Simulation summary

When VSe in P63/mmc (+1% uniaxial strain along [0001]) is calculated with PBEsol (remark: not the ground state), the DOS within ~0.2 eV of EF is 1.010 states/eV per atom, the ⟨vF⟩ is 2.252 10⁵ m/s, the spin polarisation in the vicinity of the Fermi level is 44.94 %, the maximum atom-resolved spin moment is 1.816 μ_B, the E_strain is 0.461 meV atom⁻¹ and the σ (uniaxial, tension positive) is 0.676 GPa.
When YZrBi in P4/nmm is calculated with PBEsol, the DOS within ~0.2 eV of EF is 0.888 states/eV per atom, the GH is 36.66 GPa, the Hill-averaged Young's modulus is 95.76 GPa, the c11 is 104.7 GPa, the c12 is 76.58 GPa and the c13 is 56.94 GPa.
When TiAgAl6 in P4/mmm (on the lattice of TiCuAl6) is calculated with optB88-vdW, the DOS within ~0.2 eV of EF is 0.555 states/eV per atom.
When Pd2Si3 in P6_3/mmc (ε_[0001] = +1.2%, uniaxial) is calculated with LDA, the DOS within ~0.2 eV of EF is 0.281 states/eV per atom, the E_strain is 1.481 meV atom⁻¹ and the σ (uniaxial, tension positive) is 2.491 GPa.
We ran MS-B86bl on Sn2C in I-4m2 and found that its DOS within ~0.2 eV of EF is 0.385 states/eV per atom.
We ran rev-vdW-DF2 on Mo2CoB2 in Immm (ε_biax = +1% in the (001) plane) and found that its DOS within ~0.2 eV of EF is 0.539 states/eV per atom.
When Ti2InSb3 in P-4m2 is calculated with PBEsol+SOC, the DOS within ~0.2 eV of EF is 0.572 states/eV per atom.
We ran TASK on Y3Ni2Au in P4/mmm and found that its DOS within ~0.2 eV of EF is 0.645 states/eV per atom.